First-principles data

At the r2SCAN+D3(BJ) level, W₄S₄Te₃Se (space group Cm, No. 8) shows a WSSe–WSTe mixing energy (P6̄m2 endmembers as reference) of 1.544 meV per atom.